r2SCAN gives Hf₂Ni₂Ag (P4/mbm) an abs(C_Q) for Ni of 23.0 MHz, a highest NQR transition frequency for Ni of 11.6 MHz, a V_zz at the Ag nucleus of 11.9 ×10²¹ V/m² and a η of the EFG at Ag of 0.00.

r2SCAN gives HfNiRhPt (Pmmm) an abs(C_Q) for Ni of 5.09 MHz, a highest NQR transition frequency for Ni of 2.62 MHz, a V_zz at the Rh nucleus of -6.62 ×10²¹ V/m² and a η of the EFG at Rh of 0.61.

r2SCAN+rVV10 predicts that CsInP₂S₇ (C2) has an abs(C_Q) for In of 40.2 MHz, a highest NQR transition frequency for In of 6.41 MHz, a V_zz at the P nucleus of 3.26 ×10²¹ V/m² and a η of the EFG at P of 0.22.

r2SCAN gives ordered TaW₀.₅Mo₀.₅ (P4/mmm) an abs(C_Q) for Mo of 0.126 MHz and a highest NQR transition frequency for Mo of 0.038 MHz.

r2SCAN+U predicts that Sr₃Ti₂NbO₉ (P3̄m1) has an abs(C_Q) for Nb of 2.47 MHz and a highest NQR transition frequency for Nb of 0.412 MHz.

r2SCAN gives Ba2Au4In3Ga (P-4m2) an abs(C_Q) for Ga of 6.63 MHz and a highest NQR transition frequency for Ga of 3.31 MHz.

r2SCAN predicts that Mg₂Au₆Zn (P4₂/mnm) has an abs(C_Q) for Zn of 7.84 MHz and a highest NQR transition frequency for Zn of 2.34 MHz.

r2SCAN+rVV10 predicts that K₂ZrBr₄Cl₂ (C2/m) has an abs(C_Q) for Zr of 20.1 MHz, a highest NQR transition frequency for Zr of 6.01 MHz, a V_zz at the Br nucleus of 10.2 ×10²¹ V/m², a η of the EFG at Br of 0.32, an abs(C_Q) for Br of 76.4 MHz and a highest NQR transition frequency for Br of 38.9 MHz.

r2SCAN predicts that Sr₄N₂HI (R3̄m) has an abs(C_Q) for H of 0.0007 MHz, a highest NQR transition frequency for H of 0.0005 MHz, a V_zz at the I nucleus of 21.5 ×10²¹ V/m², a η of the EFG at I of 0.00, an abs(C_Q) for I of 357 MHz and a highest NQR transition frequency for I of 107 MHz.

r2SCAN+rVV10 predicts that Rb2MgSiS4 (Fddd) has an abs(C_Q) for Mg of 4.59 MHz, a highest NQR transition frequency for Mg of 1.33 MHz, a V_zz at the Si nucleus of 0.23 ×10²¹ V/m², a η of the EFG at Si of 0.63, a V_zz at the S nucleus of 10.5 ×10²¹ V/m² and a η of the EFG at S of 0.20.

r2SCAN predicts that Zr3TiZn2 (Cmmm) has an abs(C_Q) for Zn of 4.35 MHz and a highest NQR transition frequency for Zn of 1.24 MHz.

r2SCAN predicts that ZrMoSi (Pnma) has an abs(C_Q) for Mo of 3.42 MHz, a highest NQR transition frequency for Mo of 0.914 MHz, a V_zz at the Si nucleus of -1.44 ×10²¹ V/m² and a η of the EFG at Si of 0.39.

r2SCAN+U+rVV10 gives Ti₂I₂BrCl (Pmn2₁) an abs(C_Q) for Cl of 5.75 MHz and a highest NQR transition frequency for Cl of 3.00 MHz.

r2SCAN gives MgScAlO4 (Imma) an abs(C_Q) for Sc of 9.11 MHz, a highest NQR transition frequency for Sc of 1.81 MHz, a V_zz at the Al nucleus of -0.64 ×10²¹ V/m², a η of the EFG at Al of 0.75, an abs(C_Q) for Al of 2.27 MHz and a highest NQR transition frequency for Al of 0.625 MHz.

r2SCAN gives LiGeNbO₅ (Pnma) an abs(C_Q) for Ge of 12.5 MHz, a highest NQR transition frequency for Ge of 2.08 MHz, a V_zz at the Nb nucleus of 4.41 ×10²¹ V/m², a η of the EFG at Nb of 0.31, an abs(C_Q) for Nb of 34.1 MHz and a highest NQR transition frequency for Nb of 5.64 MHz.

r2SCAN gives Ba₂ScRuO₆ (Fm3̄m) an abs(C_Q) for Sc of 0.949 MHz, a highest NQR transition frequency for Sc of 0.203 MHz, a V_zz at the Ru nucleus of -0.025 ×10²¹ V/m², a η of the EFG at Ru of 0.00, an abs(C_Q) for Ru of 0.279 MHz and a highest NQR transition frequency for Ru of 0.084 MHz.